Computed values

DFT (r2SCAN) run on Ce2CoSi3 (cerium cobalt silicide) [P6/mmm, hexagonal], (10-10) face, terminated by half a plane of Ce over 2 Si finished: work function = 2.63 eV
DFT (r2SCAN) run on thortveitite-type indium germanate finished: energy above hull = 0.0 meV/atom, cohesive energy = 4.79 eV/atom, density = 5.66 g/cm³
r2SCAN+rVV10 run on Ti3Sn5S12 (titanium tin sulfide) [Pm, monoclinic], (001) face, terminated by S over Sn and S, from the bulk band edges finished: ionization energy = 5.61 eV
hybrid DFT (HSE06) run on BaPdTe [I41md], N on Te's site finished: transition level above valence band (0/-1) = 0.61 eV, transition level below conduction band (0/-1) = 0.47 eV